DFT results

Calculations on Mg2LaPd2 (space group Fmmm) with optB88-vdW yield a density of states within about 0.4 eV of the Fermi level of 0.529 states/eV per atom.
With HSE06, we obtain for ordered Y3HgAl0.5In1.5 (space group No. 107) a density of states within about 0.4 eV of the Fermi level of 0.485 states/eV per atom.
With r2SCAN+SOC, we obtain for ordered CaAg3Al0.5Ga1.5 (space group No. 187) a density of states within about 0.4 eV of the Fermi level of 0.361 states/eV per atom.
With PBEsol, we obtain for Al2Au3Mg4Pd (space group No. 5) a density of states within about 0.4 eV of the Fermi level of 0.334 states/eV per atom.
With HSE06, we obtain for P4Ru6Zr (space group No. 187) a density of states within about 0.4 eV of the Fermi level of 0.265 states/eV per atom.
With MS-PBEl, we obtain for Cd2InPt9 (space group No. 164) a density of states within about 0.4 eV of the Fermi level of 0.770 states/eV per atom and an energy of mixing from Pt3In and Pt3Cd in the Pm-3m structure of 1.194 meV/atom.
With r2SCAN, we obtain for AlB8Hf2Ta (space group No. 191) a density of states within about 0.4 eV of the Fermi level of 0.167 states/eV per atom.
Calculations on Bi2PS3Sc6 (space group No. 12) with HSE06 yield a density of states within about 0.4 eV of the Fermi level of 0.337 states/eV per atom.
Calculations on ordered Hf1.5Zr0.5Ge0.5Si0.5 (space group No. 5) with HSE06 yield a density of states within about 0.4 eV of the Fermi level of 0.346 states/eV per atom, a highest zone-centre vibration of the computed cell of 330.5 cm⁻¹ and an energy of mixing from Hf4GeSi and Zr4GeSi in the I422 structure of 0.485 meV/atom.
Calculations on ordered In0.5Al0.5Se (space group No. 140) with LDA yield a density of states within about 0.4 eV of the Fermi level of 0.107 states/eV per atom, a shear modulus (Hill average) of 26.84 GPa, a Young's modulus (Hill average) of 65.54 GPa, an elastic constant C11 of 72.94 GPa, an elastic constant C12 of 26.07 GPa and an elastic constant C13 of 14.24 GPa.
With PBEsol, we obtain for Co2SiZn (space group No. 65) (remark: doubtful: it relaxed to a cell whose proportions differ from the given one's by over 8%) a density of states within about 0.4 eV of the Fermi level of 0.513 states/eV per atom.
With r2SCAN, we obtain for Hf4Si4TaW3 (space group No. 121) (-1.5% (001) biaxial strain) (remark: doubtful) a density of states within about 0.4 eV of the Fermi level of 0.425 states/eV per atom.
With HSE12s+SOC, we obtain for In6N3OS2 (space group No. 12) a density of states within about 0.4 eV of the Fermi level of 0.221 states/eV per atom.
With HSE06, we obtain for TiNi6P4 (space group P-6m2) a density of states within about 0.4 eV of the Fermi level of 0.413 states/eV per atom.
With AM05, we obtain for Al2GaV3Zn6 (space group No. 12) a density of states within about 0.4 eV of the Fermi level of 0.424 states/eV per atom.
With TM, we obtain for Ir3RuSr8 (space group No. 221) ([111] axis strained uniaxially by +1%) a density of states within about 0.4 eV of the Fermi level of 0.763 states/eV per atom, an energy relative to the unstrained cell of 0.175 meV/atom and a uniaxial stress, positive in tension of 0.212 GPa.